Q: What does r²SCAN give for Sc$_{3}$GaO(1 1 0) surface (Cmcm) (12.7 Å film)?
A: The work function is 3.09 eV.

Task: estimate the r²SCAN result for MnRuNiAl (F$\bar{4}$3m).
Answer: formation energy -0.49 eV/atom